First-principles data

## monoclinic ZrO2, Ge on the Zr site (Ge_Zr), charge -1, spin 1/2, about C1 symmetry, nucleus: O with 3 Zr at 2.08 to 2.19 Å, 2.57 Å from the atom with the most spin
PBEsol on HSE06 geometries results
remark: this charge is never the stable one
isotropic ¹⁷O hyperfine coupling a: -26.6 MHz
axial ¹⁷O hyperfine coupling b (A∥ = a + 2b): -4.65 MHz
quadrupole coupling eQVzz/h of ¹⁷O: -1.27 MHz
net spin on the atom (in its Voronoi cell): 0.042 electrons

## quartz (SiO2) (P3221), vacancy–B defect pair (V_O–B_Si), charge 0, spin 1/2, about C1 symmetry, nucleus: O with 2 Si at 1.61 to 1.62 Å, 1.62 Å from the atom with the most spin, the lower in isotropic coupling's size of 2 such
PBEsol on HSE06 geometries results
isotropic ¹⁷O hyperfine coupling a: -93.2 MHz
axial ¹⁷O hyperfine coupling b (A∥ = a + 2b): -7.20 MHz
quadrupole coupling eQVzz/h of ¹⁷O: -5.24 MHz
net spin on the atom (in its Voronoi cell): 0.055 electrons

## cubic Y2O3 (Ia-3), Y-site vacancy (V_Y), charge +2, spin 3/2, on the Y site with 6 O at a mean 2.28 Å, about C2 symmetry, nucleus: O with 3 Y at 2.17 to 2.23 Å, 3.13 Å from the atom with the most spin, mean of 2 alike
HSE06 hybrid DFT results
remark: the state is in doubt; the ground state is unsure
isotropic ¹⁷O hyperfine coupling a: -2.59 MHz
axial ¹⁷O hyperfine coupling b (A∥ = a + 2b): -2.58 MHz
quadrupole coupling eQVzz/h of ¹⁷O: 1.03 MHz
field-gradient asymmetry η: 0.86
net spin on the atom (in its Voronoi cell): 0.053 electrons
net s spin on the atom (in its PAW sphere): 0.001 electrons

## β-Ga2O3, Mg on the Ga site (Mg_Ga), charge 0, spin 1/2, on the Ga site with 6 O at a mean 2.00 Å, about C1 symmetry, nucleus: O with 2 Ga at 1.81 to 1.82 Å and 1 Mg at 1.98 Å, 2.86 Å from the atom with the most spin
PBEsol on HSE06 geometries results
isotropic ¹⁷O hyperfine coupling a: -6.80 MHz
axial ¹⁷O hyperfine coupling b (A∥ = a + 2b): -15.1 MHz
quadrupole coupling eQVzz/h of ¹⁷O: 4.15 MHz
net spin on the atom (in its Voronoi cell): 0.097 electrons

## quartz-type GeO2, Ge-site vacancy (V_Ge), charge -3, spin 1/2, about C1 symmetry, nucleus: O with 2 Ge at 1.74 to 1.91 Å, part of the defect, 3.72 Å from the atom with the most spin
PBEsol on HSE06 geometries results
remark: this charge is never the stable one; another electronic state than HSE06's
isotropic ¹⁷O hyperfine coupling a: -1.39 MHz
axial ¹⁷O hyperfine coupling b (A∥ = a + 2b): -7.26 MHz
quadrupole coupling eQVzz/h of ¹⁷O: -5.39 MHz
net spin on the atom (in its Voronoi cell): 0.047 electrons

## tetragonal SrTiO3, Ti-site vacancy (V_Ti), charge -1, spin 1/2, about C1 symmetry, nucleus: O with 1 O at 1.32 Å and 2 Sr at 2.49 to 2.50 Å, part of the defect and with the most spin
HSE06 hybrid DFT results
remark: this charge is never the stable one; the state is in doubt; some of the distortion may be the host's own
isotropic ¹⁷O hyperfine coupling a: -47.6 MHz
axial ¹⁷O hyperfine coupling b (A∥ = a + 2b): -89.4 MHz
quadrupole coupling eQVzz/h of ¹⁷O: 16.2 MHz
field-gradient asymmetry η: 0.82
net spin on the atom (in its Voronoi cell): 0.516 electrons
net s spin on the atom (in its PAW sphere): 0.009 electrons

## alpha-Al2O3 (R-3c), vacancy–Si defect pair (V_O–Si_Al), charge -2, spin 1/2, about C1 symmetry, nucleus: O with 3 Al at 1.76 to 1.83 Å, 2.74 Å from the atom with the most spin
HSE06 hybrid DFT results
isotropic ¹⁷O hyperfine coupling a: -57.6 MHz
axial ¹⁷O hyperfine coupling b (A∥ = a + 2b): -7.41 MHz
quadrupole coupling eQVzz/h of ¹⁷O: 3.05 MHz
field-gradient asymmetry η: 0.58
net spin on the atom (in its Voronoi cell): 0.066 electrons
net s spin on the atom (in its PAW sphere): 0.006 electrons

## MgO, C on the O site (C_O), charge +2, spin 1, about C2v symmetry, nucleus: O with 6 Mg at 2.09 to 2.16 Å, 2.78 Å from the atom with the most spin, mean of 4 alike
r2SCAN on HSE06 geometries results
remark: this charge is never the stable one; in a test radical the isotropic part was over 25% off the all-electron value
isotropic ¹⁷O hyperfine coupling a: -3.54 MHz
axial ¹⁷O hyperfine coupling b (A∥ = a + 2b): -2.56 MHz

## ZnO, Sn on the Zn site (Sn_Zn), charge +1, spin 1/2, about C3v symmetry, nucleus: O with 4 Zn at 1.95 to 1.97 Å, 4.99 Å from the atom with the most spin, mean of 3 alike
r2SCAN on HSE06 geometries results
remark: probably depends on the cell's size; in a test radical the isotropic part was over 25% off the all-electron value
isotropic ¹⁷O hyperfine coupling a: -13.4 MHz
axial ¹⁷O hyperfine coupling b (A∥ = a + 2b): -0.52 MHz

## HfZrO4 (Pc), Cu on the Hf site (Cu_Hf), polar orthorhombic phase, Hf and Zr in alternate (001) planes, charge -2, spin 1/2, about C1 symmetry, nucleus: O with 1 Hf at 2.11 Å, 2 Zr at 2.12 to 2.21 Å and 1 Cu at 2.19 Å, 2.19 Å from the atom with the most spin
DD-PBE0 on HSE06 geometries results
isotropic ¹⁷O hyperfine coupling a: -25.8 MHz
axial ¹⁷O hyperfine coupling b (A∥ = a + 2b): -8.63 MHz
quadrupole coupling eQVzz/h of ¹⁷O: -0.69 MHz
net spin on the atom (in its Voronoi cell): 0.047 electrons

## rutile SnO2 (P42/mnm), Fe on Sn's site, charge +1, spin 3/2, about D2h symmetry, nucleus: O with 1 Fe at 1.93 Å and 2 Sn at 2.12 Å, 1.93 Å from the atom with the most spin, mean of 2 alike
r2SCAN on HSE06 geometries results
remark: the ground state is unsure; in a test radical the isotropic part was over 25% off the all-electron value
isotropic ¹⁷O hyperfine coupling a: -4.27 MHz
axial ¹⁷O hyperfine coupling b (A∥ = a + 2b): 4.35 MHz

## baddeleyite-type HfO2, As on the Hf site (As_Hf), charge 0, spin 1/2, about C1 symmetry, nucleus: O with 3 Hf at 2.12 to 2.19 Å, 2.46 Å from the atom with the most spin
r2SCAN on HSE06 geometries results
remark: this charge is never the stable one; in a test radical the isotropic part was over 25% off the all-electron value
isotropic ¹⁷O hyperfine coupling a: -65.1 MHz
axial ¹⁷O hyperfine coupling b (A∥ = a + 2b): -21.3 MHz